DFT results

Calculations on Eu₂Pd₂In [#15] with r2SCAN meta-GGA yield an elastic constant (C44) of 22.2 GPa, an elastic constant (C55) of 26.6 GPa, an elastic constant (C66) of 23.6 GPa, an elastic constant (C15) of -7.8 GPa, an elastic constant (C25) of 1.1 GPa and an elastic constant (C35) of -2.6 GPa.
Calculations on Cu₂FeGeS₄ [#82] with r2SCAN meta-GGA yield an elastic constant (C16) of 0.8 GPa.
Calculations on Ba2Ni2Rh [R-3m] with r2SCAN+rVV10 yield an elastic constant (C11) of 114 GPa, an elastic constant (C12) of 46.1 GPa, an elastic constant (C13) of 3.9 GPa, an elastic constant (C33) of 38.5 GPa, an elastic constant (C44) of 0.9 GPa and an elastic constant (C14) of 0.0 GPa.
Calculations on ScRuPdZn [#47] with r2SCAN meta-GGA yield an elastic constant (C11) of 224 GPa, an elastic constant (C12) of 114 GPa, an elastic constant (C13) of 133 GPa, an elastic constant (C22) of 248 GPa, an elastic constant (C23) of 110 GPa and an elastic constant (C33) of 233 GPa.